Computed values

Calculations on NiClI (R3m) with PBE+D3(BJ) yield a bulk modulus of 27 GPa.

Experiment gives Ta (Im-3m) a bulk modulus of 196 GPa (298 K). Calculations on Ta (Im3̄m) with SCAN yield a bulk modulus of 212 GPa.

With GGA-PBEsol, we obtain for LiLa (Pm3̄m) a bulk modulus of 22 GPa.

With PET-OMat-S (machine-learned potential), we obtain for NiMnCoFe (Pmmm) a bulk modulus of 114 GPa.

Calculations on ordered Sc₀.₅Ga₀.₅N (R3̄m) (with the lattice vectors of ScAlN₂) with GGA-PBE yield a bulk modulus of 260 GPa.

Calculations on ordered Zn₀.₅Hg₀.₅Se₀.₂₅Te₀.₇₅ (Cm) with Stillinger-Weber (force field) yield a bulk modulus of 52 GPa.

With GGA-PBEsol, we obtain for ordered Ba₀.₅Ca₀.₅HfO₃ (Fm3̄m) a bulk modulus of 177 GPa.

Measurements on Ni (Fm-3m) find a bulk modulus of 177.3 GPa (soft). With DFT-LDA, we obtain for Ni (I4/mmm) a bulk modulus of 289 GPa.

Calculations on W2MoCrN4 (P3m1) with PET-OMat-S (machine-learned potential) yield a bulk modulus of 305 GPa.

With SevenNet-l3i5 (machine-learned potential), we obtain for In₂GeSiO₇ (Cm) a bulk modulus of 132 GPa.

When Mg (phase not stated) is measured, the bulk modulus is 36.7 GPa (80 K). Calculations on body-centered cubic Mg with MACE-MPA-0 (machine-learned potential) yield a bulk modulus of 39 GPa.

Experiment gives ZnTe (F-43m) a bulk modulus of 51 GPa (cubic ZnS type, mean cation polyhedral modulus, equals crystal's by symmetry). With PET-OMAD-S (machine-learned potential), we obtain for ZnTe a bulk modulus of 49 GPa.

With PET-OMat-S (machine-learned potential), we obtain for Zn5HgSTe5 (Cm) a bulk modulus of 43 GPa.

Calculations on VTaNbC3 (P-3m1) (P-3m1 order with 33% unlike pairs) with PET-MAD-S 1.6 (machine-learned potential) yield a bulk modulus of 243 GPa.

Calculations on GaIn₆Sb₇ (R3m) with PET-OMAD-S (machine-learned potential) yield a bulk modulus of 43 GPa.

With GGA-PBEsol, we obtain for Pb₃Y (Pm3̄m) a bulk modulus of 57 GPa.

Calculations on InAlSb2 (R3m) (on the lattice of GaAlSb2) with PET-OMat-S (machine-learned potential) yield a bulk modulus of 65 GPa.

When CuCl (sphalerite, F-43m) is measured, the bulk modulus is 39.3 GPa. Calculations on rock-salt CuCl with PBE+D3(BJ) (remark: doubtful: the result may have an error that comes from the set-up or the analysis) yield a bulk modulus of 99 GPa.

With PBE+D3, we obtain for ordered AlP₀.₅As₀.₅ (R3m) a bulk modulus of 77 GPa.

Calculations on Al₁₂Zr₃Sc (P4mm) with MACE-MPA-0 (machine-learned potential) yield a bulk modulus of 106 GPa.

Calculations on Hg₆S₅Se (P4̄m2) (with the lattice vectors of Cd₆S₅Se) with GGA-PBEsol yield a bulk modulus of 67 GPa.

With MACE-MPA-0 (machine-learned potential), we obtain for AuO₂ (I4₁/amd) a bulk modulus of 108 GPa.

Calculations on RuNbO₄ (Cmmm) with PET-OMat-S (machine-learned potential) yield a bulk modulus of 214 GPa.

Calculations on ordered AlP₀.₂As₀.₈ (R3m) with GFN1-xTB (tight binding) yield a bulk modulus of 68 GPa.